{"formula": "YAgS2", "sg": "No. 109", "xc": "HSE06", "calculated energy band gap [eV]": 1.89}
{"formula": "OsPS", "sg": "No. 14", "xc": "HSE06", "calculated energy band gap [eV]": 2.26}
{"formula": "Ca2ScAsS2", "sg": "No. 139", "xc": "HSE06", "volume [Å^3/atom]": 22.1}
{"formula": "NaAgBr2", "sg": "No. 166", "xc": "r2SCAN", "calculated density [g/cm³]": 4.78, "formation energy with respect to competing phases [meV per atom]": 11, "atomisation energy per atom [eV per atom]": 2.77}
{"formula": "Ta2B3Se", "sg": "No. 164", "xc": "vdW-DF3-opt2", "volume [Å^3/atom]": 12.0}
{"formula": "YHgTlPb", "sg": "No. 47", "xc": "PBEsol, at 300 K with vibrations", "PBEsol volume at 300 K including vibrational effects [Å^3/atom]": 25.59}
{"formula": "NaTa(BO3)2", "sg": "No. 148", "xc": "r2SCAN", "calculated density [g/cm³]": 4.88, "formation energy with respect to competing phases [meV per atom]": 20, "atomisation energy per atom [eV per atom]": 6.58}
{"formula": "CaThN2", "sg": "No. 166", "xc": "r2SCAN", "electron effective mass m* [mₑ]": 0.49}
{"formula": "LaNiAsH2", "sg": "No. 187", "xc": "phonons alone in r2SCAN, at 300 K", "electronic mean free path ℓ at T = 300 K calculated with r²SCAN [nm]": 17.8}
{"formula": "Li4Zn(CN2)C", "sg": "No. 187", "case": "element: C", "xc": "r2SCAN, with a core hole", "average C 1s binding energy (core-hole method) [eV]": 285.27, "range of C 1s core-level binding energies across sites [eV]": 4.79}
{"formula": "Hf2ZrN", "sg": "No. 194", "xc": "r2SCAN", "calculated density [g/cm³]": 10.96, "formation energy with respect to competing phases [meV per atom]": 88, "atomisation energy per atom [eV per atom]": 6.76, "total DOS at the Fermi energy [per eV per atom]": 0.83}
{"formula": "Zr5Rh3", "sg": "No. 193", "xc": "r2SCAN, from the Fermi surface", "direction-averaged plasma frequency [eV]": 2.76}
{"formula": "PbPtI6", "sg": "No. 15", "xc": "r2SCAN+rVV10", "E_f [eV per atom]": -0.30}
{"formula": "Sr2Pd6B", "sg": "Fm-3m", "xc": "r2SCAN", "volume [Å^3/atom]": 17.1}
{"formula": "CaOsH8", "sg": "No. 89", "xc": "r2SCAN", "calculated density [g/cm³]": 4.44, "formation energy with respect to competing phases [meV per atom]": 159, "atomisation energy per atom [eV per atom]": 3.05}
{"formula": "KWOF5", "sg": "No. 8", "xc": "r2SCAN+rVV10", "magnetic moment [Bohr magnetons per atom]": 0.00}